Simulation summary

Q: What does DFT (r2SCAN) give for low-density amorphous InGaZnO₄ (mass density 5.53 g/cm³) containing an H_i defect (charge -1, as a hydroxyl whose O is bonded to Ga at 1.98 Å, In at 2.21 Å, with the next O 2.0 Å from H) (remark: a learned potential made the glass; this method's wavenumbers just missed their lab check)?
A: The harmonic O–H bond-stretching wavenumber is 3550 cm⁻¹, the d_O-H is 0.975 Å and the Bader charge on H is 0.60 e.